Q: What does r2SCAN, for the best-conducting or the mean polarisation give for NiVOSeBr (Pmmn) (remark: above a zero of ε1 at 1.17 eV that is too damped to count)?
A: The energy of the lowest plasmon for the best-conducting or the mean polarisation is 17.76 eV.

Task: estimate the PBEsol, for the best-conducting or the mean polarisation result for ScSiS (P3m1) (wavelength: 633, thickness: 10) (remark: above a zero of ε1 at 1.69 eV that is too damped to count).
Answer: energy of the lowest plasmon for the best-conducting or the mean polarisation 18.33 eV

Q: What does r2SCAN, for the best-conducting or the mean polarisation give for HfTa₂Fe₃Sb₃ (Imm2) (wavelength: 827, thickness: 10) (remark: above a zero of ε1 at 0.59 eV that is too damped to count)?
A: The energy of the lowest plasmon for the best-conducting or the mean polarisation is 19.00 eV.

Q: What does r2SCAN+rVV10, for the best-conducting or the mean polarisation give for La₈Ga₇Si₉ (P6̄m2) (remark: above a zero of ε1 at 2.28 eV that is too damped to count)?
A: The energy of the lowest plasmon for the best-conducting or the mean polarisation is 14.06 eV.

Q: What does PBEsol, for the best-conducting or the mean polarisation give for Be₁₂SiB₆ (P3m1) (wavelength: 633, thickness: 10)?
A: The energy of the lowest plasmon for the best-conducting or the mean polarisation is 1.84 eV.

Q: What does r2SCAN, for the best-conducting or the mean polarisation give for Mg₆Ti₃O₅N₄ (P3̄m1)?
A: The energy of the lowest plasmon for the best-conducting or the mean polarisation is 1.73 eV.

Q: What does r2SCAN, for the best-conducting or the mean polarisation give for Na₇Ca₂Pd (P4/mmm)?
A: The energy of the lowest plasmon for the best-conducting or the mean polarisation is 4.81 eV.

Q: What does r2SCAN, for the best-conducting or the mean polarisation give for Pb₅Po₂Te₂ (P4/nmm) (remark: above a zero of ε1 at 0.29 eV that is too damped to count)?
A: The energy of the lowest plasmon for the best-conducting or the mean polarisation is 13.91 eV.

Task: estimate the r2SCAN+rVV10, for the best-conducting or the mean polarisation result for CaNiGa2 (Cmcm) (remark: above a zero of ε1 at 2.44 eV that is too damped to count).
Answer: energy of the lowest plasmon for the best-conducting or the mean polarisation 13.70 eV

Task: estimate the r2SCAN, for the best-conducting or the mean polarisation result for NbMo₂Al (Fm3̄m) (remark: above a zero of ε1 at 1.67 eV that is too damped to count).
Answer: energy of the lowest plasmon for the best-conducting or the mean polarisation 9.40 eV

Task: estimate the r2SCAN, for the best-conducting or the mean polarisation result for Li₁₆Cu₅Al₁₁ (F4̄3m) (remark: above a zero of ε1 at 2.05 eV that is too damped to count).
Answer: energy of the lowest plasmon for the best-conducting or the mean polarisation 13.48 eV

Task: estimate the r2SCAN, for the best-conducting or the mean polarisation result for Mg2Zn (Pnnm).
Answer: energy of the lowest plasmon for the best-conducting or the mean polarisation 11.37 eV

Q: What does r2SCAN, for the best-conducting or the mean polarisation give for Mg4Hf3Zr9C3N13 (R3m) (remark: above a zero of ε1 at 1.96 eV that is too damped to count)?
A: The energy of the lowest plasmon for the best-conducting or the mean polarisation is 14.71 eV.

Q: What does r2SCAN, for the best-conducting or the mean polarisation give for La₃Th₄N₇ (R3)?
A: The energy of the lowest plasmon for the best-conducting or the mean polarisation is 1.97 eV.

Task: estimate the r2SCAN, for the best-conducting or the mean polarisation result for CaTm₅MgS₈ (P4₂/mmc).
Answer: energy of the lowest plasmon for the best-conducting or the mean polarisation 1.77 eV

Q: What does r2SCAN, for the best-conducting or the mean polarisation give for Sr₂La₃C₁₀ (I4/mmm)?
A: The energy of the lowest plasmon for the best-conducting or the mean polarisation is 2.04 eV.